First-principles data

We ran DFT-r2SCAN on tetragonal tungsten silicide (space group I4/mmm) (C11b structure, [001] tension at a constant hydrostatic pressure of 4 GPa, other stress components relaxed, stress and strain relative to the hydrostatic state) (remark: past the first instability in r2SCAN) and found that its interatomic distance of the most elongated W-Si neighbor pair at 10% strain in tension is 2.885 angstrom, its interatomic distance of the most elongated W-Si neighbor pair at 12.5% strain in tension is 2.964 angstrom, its interatomic distance of the most elongated W-Si neighbor pair at 15% strain in tension is 3.051 angstrom, its interatomic distance of the most elongated W-Si neighbor pair at 17.5% strain in tension is 3.138 angstrom, its interatomic distance of the most elongated W-Si neighbor pair at 20% strain in tension is 3.232 angstrom and its interatomic distance of the most elongated W-Si neighbor pair at 22.5% strain in tension is 3.321 angstrom.